First-principles data

formula & functional & remark & result \\
\hline
GeS(100) (Pnma) covered by ZnTe(110) (F$\bar{4}$3m) & r2SCAN+rVV10 & - & work of separation per unit area 0.250 J/m^2; shortest interatomic distance across the interface 3.52 angstrom; interfacial dipole energy -0.0621 eV \\
AuBr(001) (P4$_2$/ncm) covered by TiO$_2$(100) (P4$_2$/mnm) & r2SCAN+rVV10 & - & work of separation per unit area 0.182 J/m^2; shortest interatomic distance across the interface 3.14 angstrom; interfacial dipole energy 0.103 eV \\
CaS(100) (Fm$\bar{3}$m) covered by Co$_2$MnSn(100) (Fm$\bar{3}$m) & r2SCAN+rVV10 & this method failed a lab check: work of separation & work of separation per unit area 1.17 J/m^2 \\
ZrO$_2$(110) (Pca2$_1$) covered by AlF$_3$(01$\bar{1}$2) (R$\bar{3}$c) & r2SCAN+rVV10 & - & work of separation per unit area 1.13 J/m^2; shortest interatomic distance across the interface 1.77 angstrom; interfacial dipole energy 1.99 eV \\
Cu$_3$Al(001) (Pmmn) covered by NbPd$_3$(112) (I4/mmm) & r2SCAN+rVV10 & - & work of separation per unit area 3.64 J/m^2; shortest interatomic distance across the interface 2.43 angstrom; work function of the film minus that of the substrate 0.290 eV \\
Pm-3m HoTl(100) on Fm-3m LiF(100) & r2SCAN+rVV10 & this method failed a lab check: work of separation & work of separation per unit area 0.343 J/m^2 \\
P63mc PbI2(0001) [4H polytype] on P-3m1 HfS2(0001) & r2SCAN+rVV10 & - & work of separation per unit area 0.184 J/m^2; shortest interatomic distance across the interface 3.57 angstrom; interfacial dipole energy -0.0466 eV \\
Si$_2$N$_2$O(110) (Cmc2$_1$) covered by Cu(100) (Fm$\bar{3}$m) & r2SCAN+rVV10 & this method failed a lab check: work of separation & work of separation per unit area 1.93 J/m^2 \\
Pb(111) on a V$_2$C(110) substrate & r2SCAN+rVV10 & - & interface separation energy 2.20 J/m^2; W$_{ad}$ (capped at 2γ_metal) 0.931 J/m^2; θ$_c$ 0 °; interfacial distance 1.89 angstrom \\
WSi$_2$(101) (I4/mmm) covered by Mo$_2$N(100) (I4$_1$/amd) & r2SCAN+rVV10 & - & work of separation per unit area 3.14 J/m^2; shortest interatomic distance across the interface 2.38 angstrom; work function of the film minus that of the substrate -1.16 eV \\
SnF$_4$(001) (I4/mmm) covered by V$_2$Se$_9$(110) (C2/c) & r2SCAN+rVV10 & - & work of separation per unit area 0.435 J/m^2; shortest interatomic distance across the interface 1.78 angstrom; interfacial dipole energy -2.36 eV \\
AlGaN$_2$(100) (Pmc2$_1$) [wurtzite (11-20)] covered by Si(110) (Fd$\bar{3}$m), lattice match 2 & r2SCAN+rVV10 & - & work of separation per unit area 2.24 J/m^2; shortest interatomic distance across the interface 1.80 angstrom; interfacial dipole energy 1.02 eV \\